DFT results

* W2VS5Te in P3m1: rVV10 second-order elastic constant C13 15.65 GPa, second-order elastic constant C33 53.57 GPa, second-order elastic constant C44 12.35 GPa, maximum site-projected spin moment 0.765 μB, Poisson's ratio (Hill) 0.249
* Mn2Fe5Zn in I4/mmm: r2SCAN meta-GGA (remark: doubtful: it relaxed to a cell whose proportions differ from the given one's by over 8%) second-order elastic constant C13 119.1 GPa, second-order elastic constant C33 143.9 GPa, second-order elastic constant C44 123.4 GPa, maximum site-projected spin moment 3.540 μB, Poisson's ratio (Hill) 0.309, polycrystalline P-wave velocity 5.272 km/s
* ScTiP2 in R-3m, on the lattice of ScHfP2: GGA-PBEsol second-order elastic constant C13 58.16 GPa, second-order elastic constant C33 159.0 GPa, second-order elastic constant C44 78.75 GPa, Poisson's ratio (Hill) 0.213, polycrystalline P-wave velocity 6.989 km/s, transverse wave speed c_T in a polycrystalline solid 4.218 km/s
* Ni3Pd in I4/mmm: r2SCAN meta-GGA second-order elastic constant C13 164.0 GPa, second-order elastic constant C33 287.7 GPa, second-order elastic constant C44 111.0 GPa, maximum site-projected spin moment 0.873 μB, Poisson's ratio (Hill) 0.314, polycrystalline P-wave velocity 5.666 km/s
* Al4NPAs2 in P-4m2: GGA-PBEsol second-order elastic constant C13 70.71 GPa, second-order elastic constant C33 113.2 GPa, second-order elastic constant C44 56.84 GPa, Poisson's ratio (Hill) 0.283, empirically estimated Vickers hardness 7.119 GPa, polycrystalline P-wave velocity 6.738 km/s
* PdIr2Zr in P4/mmm: GGA-PBEsol second-order elastic constant C13 201.7 GPa, second-order elastic constant C33 383.3 GPa, second-order elastic constant C44 174.2 GPa, Poisson's ratio (Hill) 0.273, polycrystalline P-wave velocity 5.342 km/s, transverse wave speed c_T in a polycrystalline solid 2.983 km/s
* Sr3Bi2O4Te2 in R-3m: r2SCAN+D3(BJ) second-order elastic constant C13 24.55 GPa, second-order elastic constant C33 59.32 GPa, second-order elastic constant C44 14.47 GPa, Poisson's ratio (Hill) 0.316, polycrystalline P-wave velocity 3.344 km/s, transverse wave speed c_T in a polycrystalline solid 1.735 km/s
* GaSiP in R3m: r2SCAN meta-GGA second-order elastic constant C13 35.18 GPa, second-order elastic constant C33 205.8 GPa, second-order elastic constant C44 51.42 GPa, Poisson's ratio (Hill) 0.222, empirically estimated Vickers hardness 9.205 GPa, polycrystalline P-wave velocity 6.954 km/s